| crystal | symmetry | system | functional | surface energy per unit area [J m⁻²] |
|---|---|---|---|---|
| CsCl2 | C2/m | (010) surface, 11.8 Å film | PBEsol | 0.25 |
| CaPtSiGe2 | I4mm | (100) surface, 17.4 Å film | PET-MAD-S 1.6 (machine-learned potential) | 0.88 |